First-principles data

Within r2SCAN+rVV10, BaHgTe2 (Pca2_1) is found to have a density of 6.58 g/cm³, an energy above competing phases of 35 meV/atom and a cohesive energy of 3.10 eV/atom.
Within r2SCAN, Sm6Os5Be7 (P6_3/mcm) (remark: 4f moments left out) is found to have a net moment of 0.00 μB per atom.
The (11-2) surface of Sr2IrTaO6 (P21/c) was studied in r2SCAN, where its surface energy equals 1.61 J/m².
Within r2SCAN, Cs2SiF6 (Fm-3m) is found to have a net moment of 0.00 μB per atom.
Within r2SCAN+rVV10, ThSnSe3 (Cmcm) is found to have a density of 7.06 g/cm³, an energy above competing phases of 86 meV/atom and a cohesive energy of 4.91 eV/atom.
Within r2SCAN, PbGe12Si11O48 (P1) is found to have a volume of 13.2 Å³ per atom.
NaTaN2 (I-42d) was studied in r2SCAN, where its bulk modulus equals 72 GPa.
Within LDA, Ni5GeBi (I4/mmm) is found to have a net moment of 0.00 μB per atom.
Within r2SCAN+rVV10, Na2Pd5AlI2Br2 (I4/mmm) is found to have a density of 6.20 g/cm³, a cohesive energy of 3.69 eV/atom and a states at Fermi level of 0.148 per eV per atom.
Within rev-vdW-DF2, AlSbO3 (R-3) is found to have a density of 4.57 g/cm³ and an energy above competing phases of 12 meV/atom.
a (100)-oriented Ca4AgAsSe2 surface (I4/mmm) was studied in r2SCAN+rVV10, where its surface energy equals 0.54 J/m².
Na10H(CH3)(CN2)4 (P-1) was studied in derived from HSE06, and from the study of self-trapping (r2SCAN+rVV10, with the carrier's self-interaction removed), with any spin-orbit correction, where its computed band gap, with any spin-orbit shift, less the depth of the self-trapped hole's level equals 2.14 eV.
CsPrTeCl2 (Pnma) was studied in r2SCAN+rVV10, where its volume equals 36.2 Å³ per atom.
A V_{O}^× center in TlSr2NbO6 (P2_1/c) was studied in r2SCAN, where its change of the net moment by a vacancy equals 0.00 μB.
Within r2SCAN with spin-orbit coupling, Zn5In4As4Te5 (Imm2) is found to have a spin splitting at the valence edge in r2SCAN of 0.000 meV, a linear coefficient of the valence edge's spin splitting in r2SCAN of 0.05 eV Å, a share of Rashba's pattern in the valence edge's spins in r2SCAN of 0.00 %, a spin splitting at the conduction edge in r2SCAN of 0.000 meV and a linear coefficient of the conduction edge's spin splitting in r2SCAN of 0.01 eV Å.
CsCu2NbSe2S2 (Ama2) was studied in r2SCAN+rVV10, where its energy of formation equals -0.96 eV per atom.
Within r2SCAN+rVV10, GaVSi7O18 (P1) is found to have a shear modulus of 36 GPa and a Young's modulus of 81 GPa.
TaNb2O6 (P2_1/c) was studied in r2SCAN, where its shear modulus equals 86 GPa and its Young's modulus equals 227 GPa.
Within G0W0 from r2SCAN (with r2SCAN's spin-orbit coupling added), CaBi2Se4 (R-3m) is found to have a computed least direct gap by G0W0 with spin-orbit coupling of 0.77 eV and a computed excess of the least direct gap over the band gap by G0W0 with spin-orbit coupling of 0.00 eV.
Within r2SCAN, a (111)-oriented Th2Ni2Bi surface (P4/mbm) (spin-unpolarized) is found to have a surface energy of 1.11 J/m².
Sr7BeMn16F48 (Cm) was studied in HSE06 (remark: the magnetic order is undecided), where its largest atomic moment equals 4.26 μB.
Within HSE06, CdNi2O4 (I4_1/amd) (remark: the magnetic order is undecided) is found to have a largest atomic moment of 0.90 μB, a magnetisation of 0.00 T and a lead of parallel spins over the best other order of -0.8 meV per magnetic atom.
BaCaHfO4 (Cmcm) was studied in HSE06, where its computed band gap equals 5.22 eV.
Ba6CaNi2W3O18 (I4/m) was studied in r2SCAN, where its bulk modulus equals 135 GPa.
Within r2SCAN, RbZn3GaS5 (P222_1) is found to have a shear modulus of 29 GPa and a Young's modulus of 74 GPa.
Within r2SCAN+U, a H_{i} center in Y2Mo2O7 (I4_1/a) is found to have a binding energy of one added H atom of -0.67 eV, a volume that one added H atom takes up of 5.9 Å³ and a change of the cell's net moment with one H atom added of 1 μB.
Within r2SCAN+rVV10, BaMgSb (I4/mmm) is found to have an energy of formation of -0.88 eV per atom.
NdAlO3 perovskite (R-3c) was studied in HSE06 (remark: 4f levels left out), where its computed least direct gap equals 5.80 eV and its computed band gap with spin-orbit coupling equals 5.72 eV.
The (0001) surface of AgGa(CO3)2 (R-3) was studied in r2SCAN+rVV10, where its ionization potential equals 4.90 eV.
Within r2SCAN, TlNbO4 (C2/c) is found to have a shear modulus of 40 GPa and a Young's modulus of 108 GPa.
Within r2SCAN+rVV10, La7BiO12 (P3m1) is found to have a shear modulus of 44 GPa and a Young's modulus of 118 GPa.
Within r2SCAN, Li5CoN3 (C2221) is found to have a density of 2.80 g/cm³, an energy above competing phases of 8 meV/atom and a cohesive energy of 3.40 eV/atom.